formula; symmetry; theory; X-ray absorption cross section at the first maximum of the beryllium K edge from the Bethe–Salpeter equation [Mb]
Na2BeH4; Fddd; the Bethe-Salpeter equation for an X-ray absorption spectrum (on r2SCAN's bands); 9.200
Li2BeH4; Fd-3m; the Bethe-Salpeter equation for an X-ray absorption spectrum (on r2SCAN's bands); 16.5